Calculations on an In atom (bonded to 4 O; 3.04 Å from the defect) at interstitial H (charge +1; as a hydroxyl; nearest metals In at 2.4 Å, In at 2.6 Å, Ga at 2.8 Å, In at 2.8 Å and In at 3.0 Å) in amorphous indium-gallium oxide (3:1 In:Ga) with HSE06 on r2SCAN geometries (remark: such values missed their lab check, which had only other elements; a learned potential made the glass; includes a lasting rearrangement of the glass) yield a ¹¹⁵In quadrupole coupling C_Q (eQV_zz/h) of 211 MHz.
With DD-r2SCAN + one-dimensional multiphonon theory with HSE06 coupling, we obtain for the point defect N(O) in rhombohedral lanthanum aluminum oxide (total magnetic moment 1 μB for q = 0 and 0 μB for q = -1) (remark: from an extrapolated curve; other routes probably dominate; such values missed their lab check badly, and real capture can be far faster) a hole capture cross-section σ_p at 300 K via direct multiphonon emission, defect charge q = -1 before capture of 2.1e-20 cm².
Calculations on one impact of a neutral 50 eV Ar atom on α-cristobalite SiO2(101) with 4.9 single silanols per nm², after adding 2.5 HCl per nm² (incident along the normal, on a line that passes 1.64 Å from O 0.3 Å below the top and 1.97 Å from H at the top, slab at 0 K, at the moment of the greatest force on the projectile) with r2SCAN (remark: not checked against measurements; one trajectory, not a mean) yield a potential energy relative to the slab at rest and the projectile at infinity of 22.18 eV.
Calculations on N on P's site next to a vacancy of P in zinc-blende InP (space group F-43m) (charge -1, C1 symmetry, local vibrational mode: the highest of 3) with r2SCAN yield a harmonic frequency of 456 1/cm, a harmonic vibrational frequency (64-site supercell, single k-point) of 471 1/cm and a harmonic vibrational frequency with the defect's ¹⁴N replaced by ¹⁵N of 442 1/cm.
With DD-PBE0 on HSE06 geometries, we obtain for the Zn(Ga)–Ga(As) complex in zinc-blende gallium(III) arsenide (charge 0, spin 1/2, about Cs symmetry, nucleus: Ga with 3 Ga at 2.40 to 2.50 Å, part of the defect and with the most spin) (remark: probably depends on the cell's size; the isotropic part lacks core polarization) a ⁶⁹Ga isotropic hyperfine coupling of -79.5 MHz and an anisotropic part (A∥ − a_iso)/2 of the ⁶⁹Ga hyperfine interaction of 68.9 MHz.
With r2SCAN, we obtain for zinc blende ZnO doped with Al on 8.33% of cation sites, charge-compensated by cation vacancies on 4.17% of cation sites (unstressed, disorder represented by a single Zn₄₂Al₄O₄₈ quasirandom cell) (remark: the same calculation in HSE06 missed its lab check) a calculated VBM–CBM gap (counting any defect levels) of 1.12 eV.
Calculations on the band of the O-H stretch of hydrogen-bonded OH bonded to Ga and Hf (one mode per cell) at the reacting site after the step O-H* + GaEt3 → O-GaEt2* + C2H6 on hydroxylated (1̄11)-oriented monoclinic HfO₂ surface with 2.3 × 10¹⁴ terminal and 2.3 × 10¹⁴ bridging OH per cm² (1.3 nm² supercell) with r2SCAN+rVV10 (remark: not checked against measurements; the product may have lower forms) yield an IR band intensity per simulation cell (electric field along the surface normal) of 0.0 km/mol.
Calculations on Ni at the Cu(111)/Ti(0001) coincidence interface (most stable interstitial site that displaces no host atom, one solute atom per 0.66 nm², matched at 4:3 surface cells, rotated by 30°, Ti strained by -0.6% and -0.6%) with r2SCAN (remark: not checked against measurements; an idealized interface, with no sites tried inside the Ti) yield an E_seg relative to a substitutional site in bulk Cu (negative if bound) of 0.98 eV.
With r2SCAN, we obtain for an In atom (neighbours O at 2.09, 2.10, 2.12, 2.17 and 2.25 Å; nearest metal Ga at 3.03 Å; 2.55 Å from the defect) at an O vacancy (charge +2; the missing O was bonded to 3 In; nearest metals In at 2.3 Å, In at 2.6 Å, Ga at 2.9 Å, In at 3.3 Å and Ga at 3.4 Å) in amorphous indium-gallium oxide (2:1 In:Ga) (remark: not checked against measurements; a learned potential made the glass; without the cell's charged background, about 0.2 eV higher per unit of positive charge; with the core hole its sign may differ) an In 1s binding energy shift in the initial-state approximation, relative to the In mean in the pristine film of 0.32 eV and an In 1s binding energy shift in the initial-state approximation, relative to the same atom without the defect of 0.45 eV.
Calculations on the point defect Nb(Mg) in periclase (magnesia) (charge 0, spin 3/2, about Oh symmetry, nucleus: Nb with 6 O at 2.21 Å, part of the defect and with the most spin) with PBEsol on HSE06 geometries (remark: transition-metal guests' couplings missed their lab check; much of the isotropic part may be the PAW potential's error; the PAW potential put a test molecule's isotropic part far off; the orbital term is left out, and may be large) yield an isotropic hyperfine parameter a(⁹³Nb) of -144 MHz.
Calculations on a Si atom (bonded to 2 O at 1.64 to 1.69 Å and 2 N at 1.69 to 1.77 Å; bonded to the added N; 1.7 Å into the amorphous Si4O5N2 from the interface) at an O vacancy with added NH (charge 0; 0.2 Å into the amorphous Si4O5N2 from the interface) in a stack of (001)Si/Si₄O₅N₂ structure with HSE06 ΔSCF (remark: atoms' shifts narrowly missed their lab check; one small model of the interface; the frozen core made Si's shifts 12% too large in test molecules; includes this model's interface dipole) yield a ΔBE(Si 2p) vs. the interior mean of defect-free Si of 3.51 eV.
Calculations on CCHCHCHC(ads) on O-precovered Ir(111) with an O areal density of 5.8 × 10^14 cm⁻² (1.03 nm² surface supercell) with rev-vdW-DF2 (remark: the layer rearranges into a higher form than its reference, and a lower one may exist) yield a shortest C–Ir bond length between adsorbate and surface of 1.98 Å, a longest carbon-carbon bond length in the adsorbate of 1.41 Å and a C–H bond length in the adsorbate of 1.09 Å.